Simulation summary

formula  symmetry  theory  calculated least direct gap by G0W0 with spin-orbit coupling [eV]  calculated excess of the least direct gap over the band gap by G0W0 with spin-orbit coupling [eV]
Mg2CdSe3  Cc, #9  G0W0@r²SCAN (with r²SCAN's spin-orbit coupling added)  3.39  0.00